[PBEsol ΔSCF on r2SCAN+rVV10 geometries] hydroxyl-covered monoclinic ZrO2(-111) with a bridging OH density of 4.5 × 10¹⁴ cm⁻², surface Zr atom (bonded to 6 O, and to Cl of the adsorbate; 1.6 Å below the adsorbate-free surface's top heavy atom) beside reacted Cl2 (split into Cl (on Zr) and ClHO (with OH from the slab, on Zr)), coverage 0.75 per nm² (remark: its lab check passed, but had no case like this; its calibration, in a metal, may not carry over; other products may be lower; less sure for a transition metal in a compound): core-level Zr 3d5/2 binding energy (from the vacuum level of the adsorbate-free surface, calibrated to one measured line) = 185.50 eV